First-principles data

According to r2SCAN meta-GGA, CoIr2Al3 (space group P4/mmm) has a formation energy per atom of -0.9 eV per atom.
At the r2SCAN meta-GGA level, MgV3O9 (space group C2/c) shows a 44 component of the elastic stiffness tensor in Voigt notation of 13.1 GPa, a 55 component of the elastic stiffness tensor in Voigt notation of 22.4 GPa, a 66 component of the elastic stiffness tensor in Voigt notation of 26.3 GPa, a 15 component of the elastic stiffness tensor in Voigt notation of -3.5 GPa, a 25 component of the elastic stiffness tensor in Voigt notation of 8.0 GPa and a 35 component of the elastic stiffness tensor in Voigt notation of -3.1 GPa.
At the r2SCAN meta-GGA level, AgTaO2F2 (space group P2_1/m) shows a splitting of the top two valence bands of 0.08 eV.
According to r2SCAN meta-GGA, Mn2Ni3Ir3 (space group Pmmm) has a real relative permittivity (n² − k²) at 633 nm of -6.0 and an absorptive part ε2 of the complex permittivity for 633 nm light of 34.
At the HSE06 hybrid DFT level, SnSiP3 (space group Pnma) shows a calculated bandgap energy of 0.0 eV.
According to r2SCAN+rVV10, Rb2SrCdI6 (space group R-3) has an average Bader volume per Rb atom of 32.4 Å³, an average Bader volume per Sr atom of 20.3 Å³, an average Bader volume per Cd atom of 18.5 Å³ and an average Bader volume per I atom of 55.6 Å³.
According to r2SCAN meta-GGA, Sr2CdO2Br2 (space group C2/m) has a zz component of the Sr electric-field-gradient tensor in its principal axis system of 7.82 ×10²¹ V/m², a strontium electric field gradient (EFG) asymmetry parameter of 0.68, a modulus of the strontium nuclear quadrupole coupling e²Qq/h of 57.7 MHz, a highest nuclear quadrupole resonance frequency of strontium of 9.24 MHz, a zz component of the Cd electric-field-gradient tensor in its principal axis system of -34.7 ×10²¹ V/m² and a cadmium electric field gradient (EFG) asymmetry parameter of 0.09.
At the r2SCAN meta-GGA level, LaBO3 (lanthanum borate) (space group P-1) shows a formation energy per atom of -3.3 eV per atom.
According to HSE06 hybrid DFT, Mg2NbPt3Sb3 (space group Cc) has a calculated minimum vertical gap between the valence and conduction bands of 0.76 eV, a calculated SOC-corrected band gap of 0.64 eV and a calculated smallest direct gap including spin–orbit coupling (SOC) of 0.64 eV.
According to r2SCAN meta-GGA, SrTiPd2 (space group P4/mmm) has a shortest Ti–Pd distance of 2.70 Å and a closest Sr–Sr contact distance of 3.29 Å.
According to r2SCAN meta-GGA, KMgPO4·H2O (space group Pmn21) has a potassium 3p occupation number per atom of 6.0, a centroid of the occupied K 3p PDOS (E_VBM = 0) of -11.16 eV, a hydrogen 1s occupation number per atom of 0.4, a centroid of the occupied H 1s PDOS (E_VBM = 0) of -7.20 eV, a phosphorus 3p occupation number per atom of 1.1 and a centroid of the occupied P 3p PDOS (E_VBM = 0) of -4.43 eV.
At the r2SCAN meta-GGA level, NbVPd (space group P-1) shows a reflectivity at 450 nm of 58 %, a reflectivity at 550 nm of 63 %, a reflectivity at 633 nm of 62 % and a reflectivity at 650 nm of 63 %.